First-principles data

Formula & System & Theory & Height h of H above the top atoms of the bare surface [Å] & off-site displacement of H [Å] & Distance between H and the closest Ni atom [Å] & AIM atomic charge q_H [e] & max. host atom displacement [Å] \\
\hline
H_Si in NiSi(111) (Ni/Si-terminated, site depth 0.3 Å) & axes b < a < c, H sits at the side of the vacancy, whose formation is included & rev-vdW-DF2 & 0.03 & 0.98 & 1.62 & -0.23 & 0.21 \\